Computed values

Q: What does RPBE give for diffusion of the interstitial F along the (101) twin boundary in C54 TiSi2 (with a the shortest axis and c the longest) (remark: not checked against measurements; some host atoms leave their sites in the lowest form)?
A: The segregation energy from the same defect in bulk TiSi2 (negative if bound) is -0.29 eV.

Task: estimate the rev-vdW-DF2 result for diffusion of the interstitial N along the coincidence interface of C54 TiSi2(001) with two sheets of graphene (matched at 1:4 surface cells, rotated by 0.1°, graphene strained by -2.8% and -3.4%, with a the shortest axis and c the longest) (remark: the same calculation in r2SCAN missed its lab check; an idealized interface).
Answer: segregation energy from the same defect in bulk TiSi2 (negative if bound) -1.70 eV